Calculated properties

* InGaZnO4 in the amorphous phase, O atom (bonded to 1 In, 1 Ga and 1 Zn at 1.87 to 2.10 Å), defect-free, quenched sample 4: r2SCAN meta-GGA (remark: such values missed their lab check; a learned potential made the glass) NQCC C_Q for ¹⁷O 4.38 MHz, asymmetry parameter of the nuclear quadrupole interaction 0.25